DFT results

BiScSb2S3Te3 (space group Pm); mTASK (remark: doubtful); onset of strong absorption (10 per μm): 1.746 eV
β-NaFeO2-type MgSiN2, at 6 gigapascals; LAK; onset of strong absorption (10 per μm): 6.592 eV; reflectance at 589 nm: 10.62 %; refractive index at 589 nm: 1.967; extinction coefficient at 589 nm: 0.000; refractive index at 193 nm: 2.601; extinction coefficient at 193 nm: 0.097
AgLi2F3 (space group P-3m1), at 6 gigapascals; r2SCANh; onset of strong absorption (10 per μm): 5.348 eV; reflectance at 589 nm: 6.376 %; refractive index at 589 nm: 1.676; extinction coefficient at 589 nm: 0.000; refractive index at 193 nm: 1.818; extinction coefficient at 193 nm: 0.621
Al3BNP3 (space group Cm), (010) in-plane biaxial strain of -2%; revM06; onset of strong absorption (10 per μm): 4.244 eV; reflectance at 589 nm: 21.38 %; refractive index at 589 nm: 2.720; extinction coefficient at 589 nm: 0.000; refractive index at 193 nm: 3.801; extinction coefficient at 193 nm: 1.772